First-principles data

Task: estimate the PBEsol on HSE06 geometries result for As on N's site next to Li on Ga's site in wurtzite GaN in P63mc (charge +1, spin 1/2, about C1 symmetry, nucleus: Ga with 4 N at 1.93 to 1.97 Å and 1 Li at 2.58 Å, 4.12 Å from the atom with the most spin) (remark: a lower, rearranged state exists).
Answer: quadrupole coupling eQVzz/h of ⁶⁹Ga 7.69 MHz and net spin on the atom (in its Voronoi cell) 0.004 electrons

Task: estimate the PBEsol on HSE06 geometries result for iridium on the gallium site in monoclinic Ga₂O₃ (charge +2, spin 1, on the Ga site with 6 O at a mean 2.00 Å, about Cs symmetry, nucleus: Ga with 4 O at 1.82 to 1.90 Å, 3.41 Å from the atom with the most spin, mean of 2 alike).
Answer: quadrupole coupling eQVzz/h of ⁶⁹Ga 23.7 MHz and net spin on the atom (in its Voronoi cell) 0.002 electrons